Calculated properties

1. FeNNb3 (Cmcm): r2SCAN density of states at the Fermi energy 0.67 per eV per atom
2. La3Pd4Al4 (I-43m): r2SCAN density of states at the Fermi energy 1.08 per eV per atom
3. Al5Ir4Ta (P4/mmm): r2SCAN density of states at the Fermi energy 0.17 per eV per atom
4. Ag2PdSr6 (P21/c): r2SCAN density of states at the Fermi energy 0.66 per eV per atom